| Compound | Case | Method | Remark | Result |
|---|---|---|---|---|
| rutile tin(IV) oxide | vacancy-fluorine pair (V_{O}–F_{O}), in its lowest form at each charge | HSE06 | the pair may not be bound; its two charges lie on unlike sites or axes; not checked against measurements | (3+/+) charge transition level above the VBM 1.96 eV; d(ET − EV)/dp, +3/+1 level 2 meV/GPa; d[EC − ε(+3/+1)]/dP 53 meV/GPa |
| Cl_O in amorphous In-Ga-Zn-O (In:Ga:Zn = 2:1:2) | at an O site originally bonded to Zn at 2.01 Å, In at 2.08 Å, In at 2.19 Å, In at 2.24 Å, Fermi level at the conduction band minimum, against ½Cl2 and ½O2 | HSE06 (relaxed in HSE06) | a learned potential made the glass; not checked against measurements; one site in one model | formation energy at charge +1 2.20 eV |
| surface reaction Ta(NH)Br5(ads) → Ta(HBr)NBr4(ads) on N-terminated ε-TaN(10-11) | - | RPBE//rev-vdW-DF2 | only an estimate, as no saddle converged | activation energy from the adsorbed reactant 1.18 eV |
| S_W in free-standing monolayer 2H-WS2 | - | r2SCAN+rVV10 + SOC | an unsure charge correction; such values missed their lab check | (-/2-) charge transition level above the VBM 2.38 eV; (-/2-) charge transition level below the CBM -0.67 eV; ε(-1/-2) − E_vac -3.34 eV |